| compound | space group | system | functional | remark | result |
|---|---|---|---|---|---|
| MoRu | P-6m2 | (11-20) surface, 4.1 Å film | r²SCAN | - | density of states N(E) averaged over approximately E_F ± 0.2 eV 1.135 states/eV per atom |
| PdNi2 | P-3m1 | - | GGA-PBE | doubtful: it includes the strain energy of another functional's geometry | formation energy from the elements 0.09 eV per atom |
| TiWAl4 | Amm2 | (010)-oriented surface, 5.7 Å thick | GGA-PBEsol | - | surface energy per unit area 1.95 J/m^2 |
| Mg3BN3 | P63/mmc | Si substituting for B, 1 in 8 | HSE | - | M_tot per cell 1 μB; maximum local spin moment 0.120 μB |
| YCBr | - | two-dimensional crystal | GGA-PBE | - | vacuum work function 4.54 eV |
| HfSnO4 | Cmmm | (100)-oriented surface, 10.2 Å thick | LDA | - | calculated min. direct gap 1.189 eV |
| zinc-blende MgSe | F-43m | (110) surface, 10.5 Å film | rSCAN | - | electron affinity (EA) 3.18 eV |
| GeSi3 | R3m | - | GGA-PBEsol | - | lattice constant a 3.880 Å; c 19.00 Å; ρ 3.155 g cm⁻³; mean nearest-neighbor separation 2.363 Å; shortest distance between non-H atoms 2.350 Å |
| LaGaAl | - | slab model of the (100) surface, thickness ≈ 13 Å, indices referred to the ordered cell | GGA-PBE | - | lattice constant a 4.325 Å; b-axis lattice constant 7.643 Å; mean nearest-neighbor separation 2.847 Å; thickness between the outermost atoms 10.89 Å |
| monoclinic caustic soda | - | (010)-oriented surface, 5.1 Å thick | PBE+D3(BJ) | doubtful: it includes the strain energy of another functional's geometry | surface energy per unit area 0.66 J/m^2 |
| Ir4Mn3Al | Im-3m | germanium at the manganese position (Ge_{Mn}), sublattice concentration 1/12 | GGA-PBE | - | density of states N(E) averaged over approximately E_F ± 0.4 eV 0.559 states/eV per atom; spin polarization P close to the Fermi level 68.14 %; M_tot per cell 44.8 μB; maximum local spin moment 3.452 μB |
| SnSiC2 | R3m | (11-20) surface, 8.4 Å film | PET-OMat-S (machine-learned potential) | - | surface energy per unit area 1.78 J/m^2 |
| V6Bi3Sb | R3m | - | MS2 | doubtful: it includes the strain energy of another functional's geometry | formation energy referenced to the R-3m phases of V3Sb2 and V3Bi2 14.36 meV per atom |
| YGaO3 | R32 | - | GGA-PBEsol | - | effective mass of electrons 0.36 m0 |
| Ga2CS | R3m | arsenic at the sulfur position (As_{S}), sublattice concentration 1/7 | PBE+D3(BJ) | - | energy of substitution 1.84 eV |
| InGaN2 | P3m1 | (11-20) surface, 10.1 Å film | PBE+D4 | - | electron affinity (EA) 4.62 eV |
| AgAl3 | C2/m | (001)-oriented surface, 14.9 Å thick | GGA-PBE | - | mean nearest-neighbor separation 2.790 Å; z_max − z_min of the slab's atomic positions 13.99 Å; minimum distance between any two atoms 2.764 Å |
| CdMgZn2O4 | Amm2 | - | r²SCAN | doubtful: it includes the strain energy of another functional's geometry | formation energy referenced to the Amm2 phases of CdZn3O4 and CdMg3O4 -3.019 meV per atom |
| manganese(II) titanate (MnTiO3) | R3c | bismuth at the titanium position (Bi_{Ti}), sublattice concentration 1/8 | LDA | - | M_tot per cell 1 μB; maximum local spin moment 4.478 μB |
| SnGe2SeTe2 | P3m1 | (11-20) surface, 8.5 Å film | GGA-PBE | - | mean nearest-neighbor separation 2.740 Å; z_max − z_min of the slab's atomic positions 6.593 Å; minimum distance between any two atoms 2.634 Å |
| Co3Pd | Imm2 | (100) surface, 7.7 Å film | GGA-PBE | - | density of states N(E) averaged over approximately E_F ± 0.2 eV 1.065 states/eV per atom; spin polarization P close to the Fermi level -81.09 %; maximum local spin moment 1.991 μB |
| scandium orthoaluminate (ScAlO3) | R3c | neutral vacancy on the aluminum sublattice (V_{Al}), cell size N_atoms = 40 | GGA-PBE | - | M_tot per cell 2.998 μB; maximum local spin moment 0.383 μB |
| Cu7Ni5Al4 | P-43m | - | GGA-PBE | - | formation energy from the elements -0.29 eV per atom |
| 3R-MoS2 | R3m | sheet, 2 layers | LDA | - | calculated E_g 1.17 eV |
| PtPdSi2 | P2_1/m | neutral vacancy on the silicon sublattice (V_{Si}) (site 1 of 2), cell size N_atoms = 32 | GGA-PBE | - | density of states N(E) averaged over approximately E_F ± 0.4 eV 0.243 states/eV per atom |
| As | Cmce | sheet, 3 layers | r²SCAN+D3(BJ) | - | ionization potential (IP) 4.53 eV |
| AlB2-type lutetium diboride | - | (11-20)-oriented surface, 6.4 Å thick | r²SCAN | - | surface energy per unit area 2.64 J/m^2 |
| YSc4InN6 | C2 | - | r²SCAN+D3(BJ)-ATM | - | calculated maximum bandgap in the neighbourhood of the Fermi energy 1.145 eV; calculated highest occupied to lowest unoccupied eigenvalue gap 1.145 eV |
| CeCu2SiGe | I4mm | nickel at the copper position (Ni_{Cu}), 25% Ni doping | GGA-PBEsol | - | density of states N(E) averaged over approximately E_F ± 0.4 eV 1.207 states/eV per atom |
| PbCrO4 | Cmmm | (010) surface, 6.7 Å film | GGA-PBEsol | - | magnetic moment per atom 0.32 Bohr magnetons per atom |
| zinc tin antimonide (ZnSnSb2) | - | slab model of the (001) surface, ~14 Å thick | HSE | doubtful: this k-mesh is coarse for a metal | vacuum work function 4.68 eV |
| In4Ga3AlN8 | P-4 | neutral vacancy on the gallium sublattice (V_{Ga}) (site 2 of 2), cell size N_atoms = 32 | GGA-PBEsol | - | M_tot per cell 0.998 μB; maximum local spin moment 0.187 μB |